{"formula": "TiBr4 + Zn(C2H5)2 → Ti(C2H5)Br3 + Zn(C2H5)Br ligand-exchange transition state in the gas phase", "case": "singlet pathway", "xc": "ωB97X-D3(BJ)", "Ti-Br distance (breaking bond) [Å]": 2.50, "Mayer bond order of the breaking Ti–Br bond": 0.82, "Zn-C distance (breaking bond) [Å]": 2.27, "Mayer bond order of the breaking Zn–C bond": 0.33, "length of the forming Ti–C bond [Å]": 2.17, "Mayer bond order between the bond-forming Ti and C atoms": 0.82}
{"formula": "gaseous TiBr2", "xc": "PBE0-D3(BJ)", "central-atom-to-ligand Ti-Br distance [Å]": 2.381, "intrinsic atomic orbital partial charge on the central titanium [e]": 0.99, "Bader partial charge on the Ti centre [e]": 1.36}
{"formula": "ligand exchange between TiBr4 and SiH3N(CH3)2 to give Ti(N(CH3)2)Br3 and SiH3Br in the gas phase", "xc": "ωB97X-D3(BJ)", "length of the reacting Ti–Br bond in the first reactant [Å]": 2.30, "Ti–Br Mayer bond order in the first reactant (reacting bond)": 1.24, "first reactant's Hirshfeld charge on titanium [e]": 0.30, "separation between the Si and N atoms of the second reactant's reacting bond [Å]": 1.72, "Mayer bond order of the reacting Si-N bond in the second reactant": 1.11, "silicon partial charge in reactant 2 (Hirshfeld scheme) [e]": 0.34}
{"formula": "reactant complex (RC) for TiBr4 + (CH3)2NNH2 → Ti(CH3N(CH3)NH)Br3 + HBr (protolysis, gas phase)", "case": "spin singlet", "xc": "ωB97X-D3(BJ)", "length of the Ti–Br bond that is cleaved in the reaction [Å]": 2.44, "Mayer bond order of the Ti–Br bond broken in the reaction": 0.97, "length of the H–N bond that is cleaved in the reaction [Å]": 1.01, "Mayer bond order of the H–N bond broken in the reaction": 0.93, "r_Ti–N (bond formed during the reaction) [Å]": 2.19, "Mayer bond order (MBO) of the Ti–N bond created during the reaction": 0.84}
{"formula": "the gas-phase insertion TiBr4 + SiF2 → Ti(SiBrF2)Br3", "xc": "ωB97X-D3(BJ)", "length of the reacting Ti–Br bond in the first reactant [Å]": 2.30, "Ti–Br Mayer bond order in the first reactant (reacting bond)": 1.24, "first reactant's Hirshfeld charge on titanium [e]": 0.30}
{"formula": "TiBr4 + Al(C2H5)3 → Ti(C2H5)Br3 + Al(C2H5)2Br ligand-exchange transition state in the gas phase", "case": "step 2 of the 2-step path with 2S+1 = 1", "xc": "ωB97X-D3(BJ)", "length of the Ti–Br bond that is cleaved in the reaction [Å]": 2.87, "Mayer bond order of the Ti–Br bond broken in the reaction": 0.36, "length of the Al–C bond that is cleaved in the reaction [Å]": 2.92, "Mayer bond order of the Al–C bond broken in the reaction": 0.07, "r_Ti–C (bond formed during the reaction) [Å]": 2.07, "Mayer bond order (MBO) of the Ti–C bond created during the reaction": 1.07}
{"formula": "the gas-phase ligand exchange TiBr4 + Al(CH3)3 → Ti(CH3)Br3 + Al(CH3)2Br", "xc": "ωB97X-D3(BJ)", "length of the reacting Ti–Br bond in the first reactant [Å]": 2.30, "Ti–Br Mayer bond order in the first reactant (reacting bond)": 1.24, "first reactant's Hirshfeld charge on titanium [e]": 0.30, "separation between the Al and C atoms of the second reactant's reacting bond [Å]": 1.96, "Mayer bond order of the reacting Al-C bond in the second reactant": 1.05, "aluminum partial charge in reactant 2 (Hirshfeld scheme) [e]": 0.59}
{"formula": "intermediate complex in the ligand exchange TiBr4 + BH3 → TiHBr3 + BH2Br in the gas phase", "case": "singlet state, old and new bonds both present", "xc": "ωB97X-D3(BJ)", "length of the Ti–Br bond that is cleaved in the reaction [Å]": 2.62, "Mayer bond order of the Ti–Br bond broken in the reaction": 0.53, "length of the B–H bond that is cleaved in the reaction [Å]": 1.25, "Mayer bond order of the B–H bond broken in the reaction": 0.70, "r_Ti–H (bond formed during the reaction) [Å]": 1.97, "Mayer bond order (MBO) of the Ti–H bond created during the reaction": 0.26}
{"formula": "product complex of the gas-phase ligand exchange TiBr4 + Al(N(CH3)2)3 → Ti(N(CH3)2)Br3 + Al(N(CH3)2)2Br", "case": "spin singlet", "xc": "ωB97X-D3(BJ)", "length of the Ti–Br bond that is cleaved in the reaction [Å]": 4.13, "Mayer bond order of the Ti–Br bond broken in the reaction": 0.00, "length of the Al–N bond that is cleaved in the reaction [Å]": 1.93, "Mayer bond order of the Al–N bond broken in the reaction": 0.61, "r_Ti–N (bond formed during the reaction) [Å]": 2.11, "Mayer bond order (MBO) of the Ti–N bond created during the reaction": 0.68}